cleavage of the Si–O bond by aqueous HF$_{2}$⁻ in the Si(OH)$_{3}$-OSiH$_{3}$ cluster model of SiO$_{2}$, 1 further explicit water, etchant at 1 mol/L, associative path by LC-ωPBE-D3(BJ)/SMD//B3LYP-D4 (remark: this method missed its lab check; with so few waters the separated reactants lie too high, so the etchant seems too reactive) -> G(reactant complex) − G(separated reactants) at 25 °C 12.9 kJ/mol, free energy of the Si–F bond-forming transition state TS1 relative to the isolated reactants at 25 °C 44.1 kJ/mol, G$_{rel}$ of the intermediate (adduct, 25 °C, separated reactants as reference) 30.4 kJ/mol, ΔG(separated reactants → TS2) for Si–O bond cleavage with transfer of hydrogen at 25 °C 46.6 kJ/mol, relative free energy of the product complex (PC) at 25 °C, with the sum of the isolated reactants set to zero 18.2 kJ/mol
(110) surface of molybdenum with a 2×1 superstructure of oxygen in threefold hollows at half-monolayer coverage, surface Mo atom (bonded to 2 O and 10 Mo, and to N of the adsorbate; 1.1 Å below the adsorbate-free surface's top heavy atom) beside intact adsorbed Hf(NMe2)4, areal coverage of 0.89 per square nanometer by r2SCAN ΔSCF on r2SCAN+rVV10 geometries (remark: its lab check passed, but had no case like this; partly dissociated, with a bond stretched by over 18%; at best metastable, as a reacted form is lower) -> Mo 3d5/2 BE (vs. E$_{F}$, one-point calibration to experiment) 228.36 eV, Mo 3d5/2 BE shift from the substrate signal 0.47 eV, initial-state Mo 3d5/2 chemical shift referenced to the substrate signal 0.51 eV, final-state component of the Mo 3d5/2 CLS (referenced to the substrate line) -0.04 eV
amorphous Al$_{2}$O$_{3}$ surface bearing 7.2 OH groups per nm², reaction [C6H13S]* + MoO2Cl2 → Cl* + [C6H13S]MoO2Cl at a full inhibitor layer of hexanethiol (bound by HexSH + OH* → C6H13S* + H2O; 4.5 per nm²), slab cell with a surface area of 1.11 nm² by optB88-vdW//r2SCAN+rVV10 (remark: not checked against measurements; one patch of a glass that a learned potential made; the separated products may be too high; the slab has a lower form) -> reaction energy from the separated reactants to the separated products 0.47 eV
zinc-blende SiGe (F-43m), vacancy of Si next to interstitial F, an ordered alloy, net spin 1 μB at charge 0 and 2 μB at charge -1 by DD-r2SCAN (remark: the same atoms are lower as another defect; the spin is unsure) -> (-/0) charge transition level above the VBM 0.56 eV, (-/0) charge transition level below the CBM 0.54 eV